{"formula": "InAl₃B₄As₈", "sg": "#8", "case": "As-site S (site 6 of 8), 1-in-24 replacement", "xc": "hybrid DFT (HSE06)", "energy of substitution [eV]": 1.1}
{"formula": "Y₆MnAs₂", "sg": "#157", "case": "As-site P, 1-in-6 replacement", "xc": "DFT (r2SCAN)", "remark": "doubtful", "energy of substitution [eV]": 0.1}
{"formula": "MgCN₂", "sg": "#62", "case": "N-site P (site 2 of 2), 1-in-16 replacement", "xc": "SevenNet-0 (machine-learned potential)", "energy of substitution [eV]": 2.8}
{"formula": "Nb3V2CN4", "sg": "P3m1", "case": "Ta substituting for Nb (site 1 of 3), 1 in 12", "xc": "hybrid DFT (HSE06)", "energy of substitution [eV]": 0.0}
{"formula": "hexagonal MnCoGe", "case": "Ge-site Si, 1-in-12 replacement", "xc": "PET-OMat-S (machine-learned potential)", "energy of substitution [eV]": -0.6}
{"formula": "Ba₂Au₄Sn₃Sb", "sg": "#21", "case": "Au-site In (site 1 of 3), 1-in-12 replacement", "xc": "PET-OMat-S (machine-learned potential)", "energy of substitution [eV]": 0.4}
{"formula": "Cu2ZnSnS3Se", "sg": "P1", "case": "Te substituting for S (site 2 of 3), 1 in 12", "xc": "GAM", "remark": "doubtful: it includes the strain energy of another functional's geometry", "energy of substitution [eV]": 0.8}
{"formula": "L12 Pt₃In", "case": "Pt-site Ni, 1-in-24 replacement", "xc": "DFT (r2SCAN)", "energy of substitution [eV]": 0.4}
{"formula": "Zr2Ta2WC5", "sg": "C2/m", "case": "B substituting for C (next to 3 Ta and 3 Zr), 1 in 15", "xc": "DFT (PBEsol)", "energy of substitution [eV]": 0.5}
{"formula": "BaMgAg", "sg": "#62", "case": "Mg-site Pb, 1-in-8 replacement", "xc": "WC", "remark": "doubtful: it includes the strain energy of another functional's geometry", "energy of substitution [eV]": -0.7}
{"formula": "scheelite LuVO₄", "case": "Lu-site Sr, 1-in-4 replacement", "xc": "hybrid DFT (HSE06)", "remark": "doubtful: it includes the strain energy of another functional's geometry", "energy of substitution [eV]": 4.8}
{"formula": "phi-AgIn₂", "case": "In-site Zr, 1-in-16 replacement", "xc": "DFT-LDA", "remark": "doubtful: it includes the strain energy of another functional's geometry", "energy of substitution [eV]": 0.0}
{"formula": "Co2WSi2", "sg": "I4/mmm", "case": "Ti substituting for W, 1 in 5", "xc": "r²SCAN+rVV10+SOC", "remark": "doubtful: it includes the strain energy of another functional's geometry", "energy of substitution [eV]": -2.8}
{"formula": "full-Heusler Co₂FeSi", "case": "Fe-site Ga, 1-in-8 replacement", "xc": "DFT (r2SCAN)", "energy of substitution [eV]": 0.4}
{"formula": "paratellurite (TeO₂)", "case": "O-site H, 1-in-16 replacement", "xc": "hybrid DFT (HSE06)", "energy of substitution [eV]": 3.4}
{"formula": "Ti₈Al", "sg": "#139", "case": "Ti-site Ta (next to 2 Al and 10 Ti), 1-in-24 replacement", "xc": "DFT (PBEsol)", "energy of substitution [eV]": 0.2}
{"formula": "V2MoAl", "sg": "P42/mmc", "case": "Cr substituting for Mo, 1 in 8", "xc": "DFT (r2SCAN)", "energy of substitution [eV]": 0.5}
{"formula": "La₃Ga", "sg": "#194", "case": "Ga-site Si, 1-in-6 replacement", "xc": "DFT (PBEsol)", "energy of substitution [eV]": -0.3}
{"formula": "PtAuAl₄", "sg": "#123", "case": "Al-site Cd, 1-in-16 replacement", "xc": "AM05", "remark": "doubtful: it includes the strain energy of another functional's geometry", "energy of substitution [eV]": 0.9}
{"formula": "KAuSe", "sg": "#63", "case": "Au-site Hg, 1-in-8 replacement", "xc": "AM05", "remark": "doubtful: it includes the strain energy of another functional's geometry", "energy of substitution [eV]": 0.5}
{"formula": "In₃AlO₆", "sg": "#187", "case": "O-site P (next to 4 In), 1-in-18 replacement", "xc": "DFT (r2SCAN)", "energy of substitution [eV]": 5.4}
{"formula": "Au₄AgCu₂Sn₅", "sg": "#156", "case": "Au-site Pt (site 2 of 4), 1-in-12 replacement", "xc": "hybrid DFT (HSE06)", "energy of substitution [eV]": -1.1}
{"formula": "Ga₇P₃As₄", "sg": "#146", "case": "Ga-site Cd (site 3 of 3), 1-in-14 replacement", "xc": "hybrid DFT (HSE06)", "remark": "doubtful: it includes the strain energy of another functional's geometry", "energy of substitution [eV]": 1.8}
{"formula": "cubic diamond (C)", "case": "Sb substitutional, 1-in-32 replacement", "xc": "rev-vdW-DF2", "remark": "doubtful: it includes the strain energy of another functional's geometry", "energy of substitution [eV]": 15.4}
{"formula": "KTlCl₂", "sg": "#160", "case": "K-site Ba, 1-in-7 replacement", "xc": "hybrid DFT (HSE06)", "remark": "doubtful: it includes the strain energy of another functional's geometry", "energy of substitution [eV]": -0.8}
{"formula": "MgCd3Se4", "sg": "P-43m", "case": "Bi substituting for Se, 1 in 16", "xc": "SevenNet-0 (machine-learned potential)", "energy of substitution [eV]": 1.8}
{"formula": "ε-InSe", "case": "Se-site Cd (site 1 of 2), 1-in-16 replacement", "xc": "HSE06+D3(BJ)", "remark": "doubtful", "energy of substitution [eV]": 3.0}
{"formula": "Li₂Sb", "sg": "#190", "case": "Sb-site Ga (11-fold site), 1-in-12 replacement", "xc": "DFT (r2SCAN)", "remark": "doubtful", "energy of substitution [eV]": 2.0}
{"formula": "KN2O2SF5", "sg": "P21/m", "case": "Se substituting for S, 1 in 4", "xc": "DFT-LDA", "remark": "doubtful: it includes the strain energy of another functional's geometry", "energy of substitution [eV]": 2.6}
{"formula": "V₂GaC", "sg": "#194", "case": "vanadium-site Ru, 1-in-16 replacement", "xc": "BEEF-vdW", "remark": "doubtful: it includes the strain energy of another functional's geometry", "energy of substitution [eV]": 1.3}
{"formula": "Ti₂Fe₃Sb₂", "sg": "#160", "case": "Sb-site As (13-fold site), 1-in-8 replacement", "xc": "DFT (r2SCAN)", "energy of substitution [eV]": -0.4}
{"formula": "Ta₃Ru₄Al", "sg": "#166", "case": "Ta-site Mn (8-fold site), 1-in-12 replacement", "xc": "DFT (r2SCAN)", "energy of substitution [eV]": -1.0}